Calculated properties

Within PBE, MnSe (I-4m2) (-3.6% biaxial strain in the (110) plane, other dimensions held) is found to have an avg. NN distance r<sub>NN</sub> of 2.456 angstrom, a shortest Se–X distance (X in the first shell) of 2.456 angstrom and a distance from Se to its farthest first-shell neighbor of 2.456 angstrom.

Within PET-OMAD-S (machine-learned potential), Hg<sub>3</sub>SeTe<sub>2</sub> (#156) (uniaxial [0001] strain of -2.4%) is found to have a strain energy of 2.688 meV/atom and an axial stress under uniaxial loading (tensile positive) of -1.094 GPa.

Within PBEsol, L12 NbRu<sub>3</sub> (biaxially strained by -0.8% in the (001) plane) is found to have a lowest optical phonon frequency at Γ (imaginary shown as negative) of 145.3 1/cm.

Within MACE-MPA-0 (machine-learned potential), BiVSe<sub>4</sub> (bismuth vanadium selenide) (#65) is found to have a volume of 27.0 Å³/atom.